DFT results

[HSE06] Ti3AuIn2 (P4/mmm): density of states within about 0.2 eV of the Fermi energy = 0.542 states/eV per atom
[vdW-DF-C09] Hf2TaS2Se4 (P3m1): density of states within about 0.2 eV of the Fermi energy = 0.307 states/eV per atom
[HSE06+D3] C4H5N3O5 (P-1), -0.75% biaxial strain in the (001) plane: calculated minimum direct band gap = 3.781 eV
[r²SCAN] iron monophosphide (FeP) (I4/mmm, No. 139): vt (polycrystal) = 3.062 km/s, Debye temperature (elastic) = 426.0 K
[HSE06] LaKSeTe (R3m, No. 160), constrained to the LaTlSeTe lattice: bulk modulus K = 31 GPa
[optB88-vdW] CrIrPd6 (P4/mmm, No. 123) (remark: doubtful): density of states within about 0.2 eV of the Fermi energy = 1.363 states/eV per atom, electron spin polarization in an energy window around EF = 22.09 %, highest spin magnetic moment among all atomic sites = 2.957 μB
[HSEsol] TiCr2AlC2 (P63/mmc): calculated band gap = 0.0 eV
[r²SCAN] Fe5PdNi6 (Cmmm, No. 65), -4.5% [100] uniaxial strain: total magnetic moment per atom = 1.6 μB/atom
[r²SCAN] Ru3Ir2Ni2 (R-3m): V/N = 13 Å3/atom
[SevenNet-0 (machine-learned potential)] SrNb2O6 (P-31m): formation energy per atom = -2.8 eV/atom
[r²SCAN] GaB5N3As3 (Cm, No. 8), constrained to the GaB5N3P3 lattice: average nearest-neighbor distance = 1.691 Å, mean radius of the first coordination shell around the arsenic site = 2.007 Å
[HSE06] ordered In0.25Al0.75P (Amm2, No. 38), constrained to the GaAl3P4 lattice: calculated band gap = 1.9 eV
[M06-SX] Nb6GaGe (Pm-3, No. 200): calculated band gap = 0.0 eV
[HSE06] Zn2SiS4 (I-42d, No. 122): calculated band gap = 3.5 eV
[PET-OMAD-S (machine-learned potential)] IrCuAl (Imma, No. 74): formation energy per atom = -0.2 eV/atom
[LDA] LiBa4TaNb2O12 (I4/mmm, No. 139) (remark: doubtful: it includes the strain energy of another functional's geometry): formation energy per atom = -3.2 eV/atom
[LDA] Cu2HgGeSe2Te2 (Fmm2, No. 42): density of states within about 0.4 eV of the Fermi energy = 0.158 states/eV per atom
[SevenNet-l3i5 (machine-learned potential)] MgWMn2B4 (Pmmm, No. 47) (remark: without LO-TO splitting): ω_max(Γ) = 787 1/cm
[optB86b-vdW] Nb2Re2S7Te (Pm, No. 6): hole conductivity effective mass (directional harmonic mean) = 1.262 mₑ
[r2SCAN0] HgWO4 (I41/a): calculated band gap = 4.5 eV
[r²SCAN] KBeP (P6_3/mmc, No. 194): hole conductivity effective mass (directional harmonic mean) = 0.416 mₑ
[HSE06] V2PdAg (P4/mmm): calculated band gap = 0.0 eV
[HSE06] BaSeCl (Immm, No. 71): calculated minimum direct band gap = 2.706 eV
[vdW-DF2] As3N5 (C2/c, No. 15), constrained to the P3N5 lattice: calculated minimum direct band gap = 1.843 eV